Simulation summary

At the optB88-vdW//rev-vdW-DF2 level, the reaction Ir(chd)* + O* → Ir(cyclo[CH2CHCHCHCHCH])* + OH* on Ir(111) (chd: 1,3-cyclohexadiene) (remark: this method puts whole depositions too far uphill) shows an energy of reaction with all species adsorbed separately of 0.21 eV. According to r2SCAN, N in an interstitial position in ordered Hf₀.₅Zr₀.₅O₂ in No. 7 (polar orthorhombic phase, Hf and Zr in alternate (001) planes, charge +1, C1 symmetry, atom: the defect's N, with 2 O, 1 Zr and 1 Hf as neighbours) has an Einstein wavenumber ν̃_E in the stiffest direction with the remaining atoms held fixed of 893 cm⁻¹, a single-atom vibrational frequency along the axis of intermediate stiffness with all other atoms frozen of 622 cm⁻¹ and a single-atom vibrational frequency in the softest direction with all other atoms frozen of 518 cm⁻¹. According to PBEsol on r2SCAN geometries, dissolved Mo in TaSi2 in P6222 (rich limits set by the pure elements or spontaneous vacancies, ignoring other compounds) (remark: the same calculation in r2SCAN missed its lab check; this route is in doubt) has an activation energy for Ta-vacancy-mediated diffusion at equilibrium under Ta-rich conditions, referenced to the most stable site of 8.86 eV and an equilibrium activation energy for diffusion by the Ta vacancy mechanism, relative to its most stable site (Si-rich limit) of 7.11 eV. According to transition-state theory on r2SCAN+rVV10, the reaction [C4H9S]* + HfCp2Cl2 → Cl* + [C4H9S]Hf(C5H5)2Cl (HfCp2Cl2 = dichlorobis(cyclopentadienyl)hafnium) at a full inhibitor layer of butanethiol (bound by BuSH → C4H9S* + ½ H2; 5.7 per nm²), less one molecule per cell, on clean Ru(0001) (1.57 nm² cell, gas at 10 Pa) (remark: not checked against measurements; a higher saddle may lie on the way; from a constrained structure, not a true saddle; with estimated vibrations) has a log10 of the prefactor of the reaction from the adsorbed state in s⁻¹ at 250 °C of 11.6 and a log10 of the first-order rate constant for reaction of the adsorbed species, in s⁻¹, at 250 °C of -18.1. At the DD-r2SCAN level, Si-site Nb in beta-silicon nitride in No. 176 (net spin 0 μB at charge -3 and 1 μB at charge -4, in a metastable form at charge -3) (remark: one charge is never the lowest (negative U); an unsure charge correction; such values missed their lab check) shows a vertical emission energy for radiative capture of an electron by the defect in charge state -3 of 0.68 eV, a vertical absorption energy for exciting an electron from the defect at charge -4 to the conduction band of 2.26 eV, a vertical emission energy for radiative hole capture at charge state -4 of 4.70 eV and a vertical photoionisation energy for hole release from charge state -3 of 6.27 eV. According to r2SCAN+rVV10, a wurtzite-phase GaN (0001) layer between two grounded Mo-terminated MoN (0001) contacts (8 cation planes thick, NiAs-type MoN strained to fit the film, single domain, planes counted from the interface that the polarization points away from) (remark: not checked against measurements; an interface reacted) has a local cation–anion polar displacement normal to the interface at cation plane 7 of 0.67 Å and a local cation–anion polar displacement normal to the interface at cation plane 8 of -1.09 Å. At the r2SCAN + SOC + Boltzmann transport with a constant mean free path level, ordered Na₀.₅Li₂.₅Sn₂ in No. 160 (r2SCAN structure) (remark: not checked against measurements) shows an orbital MR (B ⊥ I, Bλ = 100 T nm, three-axis average) of 2.4 %, an orbital MR (B ⊥ I, Bλ = 1000 T nm, three-axis average) of 57 %, an orbital Δρ/ρ (B ∥ I, three-axis average, Bℓ = 100 T nm) of 1.2 % and an orbital Δρ/ρ (B ∥ I, three-axis average, Bℓ = 1000 T nm) of 22 %. According to RPBE, an unsaturated bond on a Si atom bonded to three other Si atoms, close to the interface of HfO₂ on Si(001) (0.6 Å into the Si from interface 1, the upper (001) face of Si against HfO2, total charge 0, reaction: Si• + H2O → Si-OH + H) (remark: one path at one site in one model; the released atom ends up bonded, not free; an end point may not be fully relaxed; more than one step, with one saddle converged; not checked against measurements) has a forward energy barrier of 1.30 eV and an activation energy of the reverse reaction of 1.23 eV.